Simulation summary

harmonic transition-state theory on RPBE//rev-vdW-DF2 predicts that CH₂C(O)CHCCH(a) → CH₂C(O)CHC(a) + CH(a) on the molybdenum (110) surface has a log10(kf/s⁻¹) at 200 °C of 3.5, a log10(kf/s⁻¹) at 300 °C of 5.2, a log10(kf/s⁻¹) at 400 °C of 6.5 and a log10 of the site-normalized backward rate constant in s⁻¹ at unit coverages, 300 °C of 2.1. harmonic transition-state theory on optB88-vdW//rev-vdW-DF2 predicts that CHCHC(CC)CHCHCC(a) → CCHC(CC)CHCHCC(a) + H(a) on the Ru(0001) facet (remark: the same calculation in rev-vdW-DF2 missed its lab check on barriers) has a log10(kf/s⁻¹) at 200 °C of 9.6, a log10(kf/s⁻¹) at 300 °C of 10.3, a log10(kf/s⁻¹) at 400 °C of 10.8 and a log10 of the site-normalized backward rate constant in s⁻¹ at unit coverages, 300 °C of 7.2.